Simulation summary

Within r2SCAN+rVV10, the reaction GaCl3(g) → GaCl2* + Cl* (dissociative adsorption) at the two atoms of one dimer (bare Si and bare Si) on otherwise Cl-terminated Si(001)-(2×1) (periodic surface cell, 2.36 nm²) is found to have a new Ga-Si bond length in the product of 2.42 Å and a new Cl-Si bond length in the product of 2.10 Å.